DFT results

| crystal | case | theory | remark | oxygen-17 quadrupolar coupling C_Q [MHz] | quadrupolar asymmetry parameter η_Q |
|---|---|---|---|---|---|
| a-InGaZnO4 at a low density of 4.75 g/cm³ | O atom (bonded to 1 In, 1 Ga and 1 Zn; 2.91 Å from the defect) at interstitial H (charge -1; as a hydroxyl; nearest metals Ga at 2.5 Å, Zn at 2.7 Å, In at 2.8 Å, In at 3.1 Å and In at 3.1 Å) | r2SCAN meta-GGA | such values missed their lab check; a learned potential made the glass; metals trap two of the electrons, and in HSE06 such forms are almost never as stable as charge +1; includes a lasting rearrangement of the glass; the sign means little, as η is near 1 | 5.14 | 0.90 |
| amorphous multicomponent oxide with In, Ga and Zn cations in a mole ratio of 5:1:6 | O atom (bonded to 2 In and 1 Zn; to 2 In and 2 Zn without the defect; 2.91 Å from the defect) at an O vacancy (charge 0; the missing O was bonded to 2 In and 1 Ga; nearest metals Ga at 1.5 Å, In at 1.8 Å, Zn at 3.2 Å, In at 3.3 Å and Zn at 3.4 Å) | r2SCAN meta-GGA | such values missed their lab check; a learned potential made the glass; includes a lasting rearrangement of the glass | 3.94 | 0.77 |
| amorphous multicomponent oxide with In, Ga and Zn cations in a mole ratio of 1:3:2 | O atom (bonded to 3 Ga and 1 Zn at 1.86 to 2.09 Å), pristine, quenched model 5 | r2SCAN meta-GGA | such values missed their lab check; a learned potential made the glass | -2.07 | 0.88 |
| amorphous multicomponent oxide with In, Ga and Zn cations in a mole ratio of 10:1:1 | O atom (bonded to 2 In, 1 Ga and 1 Zn; 3.67 Å from the defect) at interstitial H (charge +1; as a hydroxyl; nearest metals Zn at 2.2 Å, In at 2.6 Å, In at 2.7 Å, In at 2.8 Å and In at 2.9 Å) | r2SCAN meta-GGA | such values missed their lab check; a learned potential made the glass | -2.80 | 0.32 |